DFT results

At the DD-RSH-CAM level, substitutional Nb on the In site in ordered In$_{0.25}$Al$_{0.75}$As [P$\bar{4}$3m, no. 215] (atomically ordered alloy) shows a distance from the Nb atom to its nearest neighbour, As (charge +2) of 2.49 Å, a displacement of the Nb atom from the lattice site (charge +2) of 0.03 Å, a distance from the Nb atom to its nearest neighbour, As (charge +1) of 2.51 Å, a displacement of the Nb atom from the lattice site (charge +1) of 0.02 Å, a distance from the Nb atom to its nearest neighbour, As (charge 0) of 2.55 Å and a displacement of the Nb atom from the lattice site (charge 0) of 0.01 Å.